DFT results

When Mg at the Σ9 (114)[1-10] symmetric tilt grain boundary in bcc Mo (occupying Mo lattice sites, 2.37 solutes per nm²) is calculated with r2SCAN meta-GGA, the minimum Mg-Mo distance is 2.78 Å, the magnesium solute charge by Bader partitioning is 1.57 e and the change in grain boundary normal expansion with respect to the clean boundary is 0.07 Å.
We ran ωB97X-D3(BJ) on the gas-phase reaction Si(CH3)3(N(CH3)2) + SiH(NH2)3 → SiH(CH3)3 + Si(NH2)3(N(CH3)2) (second reactant: a molecular model of a hydride on nitride; surface modeled: silicon nitride) and found that its r(Si–H) for the bond formed in the first product is 1.49 Å, its Si-H Mayer BO (bond formed, product 1) is 0.94, its first product's Hirshfeld charge on silicon is 0.36 e, its Si-N bond length in the second product (bond formed by the reaction) is 1.72 Å, its MBO(Si–N) for the new bond in the second product is 1.11 and its Hirshfeld charge on Si in the second product is 0.47 e.
When Zn on Cd's site in zinc-blende CdTe (F-43m) (neutral, 1e20 defects/cm³) is calculated with r²SCAN + T-matrix and Boltzmann transport (remark: this method missed its lab check; a lower structure may have been missed; this charge state may not be the stable one), the LTC at room temperature with the defect modelled solely by its mass difference ΔM is 5.88 W m⁻¹ K⁻¹ and the lattice thermal conductivity at room temperature with defect scattering from force-constant changes only is 5.78 W m⁻¹ K⁻¹.
We ran LAK on r²SCAN geometries on an O atom (bonded to 4 In; to 5 In without the defect; 2.92 Å from the defect) at interstitial H (charge -1; as a hydroxyl; nearest metals In at 2.4 Å, In at 2.6 Å, In at 2.7 Å, In at 2.8 Å and Ga at 3.1 Å) in a-InGaO (In:Ga = 2:1) (remark: such values missed their lab check; a learned potential made the glass; metals trap two of the electrons, and in HSE06 such forms are almost never as stable as charge +1) and found that its ¹⁷O quadrupolar coupling constant C_Q is -2.35 MHz.
When Ba3Al2Ge2 (Immm) (structure optimized with r2SCAN, axes chosen so that c > b > a) is calculated with r²SCAN + SOC + Boltzmann transport with a constant mean free path (remark: the same calculation in r2SCAN missed its lab check; so anisotropic that a polycrystal's value can lie far from the mean), the apparent charge-carrier density from the modulus of the mean Hall constant at 295 K is 1.85 ×10²² cm⁻³ and the 295 K Hall mobility per nm of MFP is 0.750 cm²/Vs.
When the reaction N-Si(SiCl3)Cl2* + NH3 → N-Si(SiCl3)Cl(NH2)* + HCl (co-reactant's ligand exchange; following N-H* + Si2Cl6 → N-Si(SiCl3)Cl2* + HCl; the grafted Si is bonded to one NH of the surface; SiCl3 = trichlorosilyl) on β-Si3N4(0001) terminated with 6.0 NH2 and 6.0 NH groups per nm² (surface cell area 1.50 nm²) is calculated with ωB97M-V//r²SCAN+rVV10 (remark: r2SCAN+rVV10 missed its lab check on barriers; the saddle may be that of another motion), the ΔE‡ (from the adsorbed state) is 0.63 eV, the saddle-point energy relative to the separated reactants is 0.08 eV, the Ea,rev (from an intermediate) is 0.35 eV and the overall reaction barrier, maximum energy rise from any state to a subsequent state, including product desorption is 0.91 eV.
When the ionizing collision of an electron with a free AsFBr molecule producing AsF + Br⁺ + 2e is calculated with r²SCAN-D4//ωB97X-D3(BJ) (remark: not checked against measurements), the thermochemical reaction threshold ΔE(0 K) is 14.69 eV.
When the surface reaction CH3N(a) → CH2N(a) + H(a) on the N termination of ε-TaN(10-11) is calculated with harmonic transition-state theory on optB88-vdW//rev-vdW-DF2 (remark: the same calculation in rev-vdW-DF2 missed its lab check on barriers), the log10 of the forward rate constant in s⁻¹ at 200 °C is 5.1, the log10 of the forward rate constant in s⁻¹ at 300 °C is 6.5, the log10 of the forward rate constant in s⁻¹ at 400 °C is 7.4 and the 300 °C reverse rate constant per site at unit coverages, log10(k/s⁻¹) is 2.8.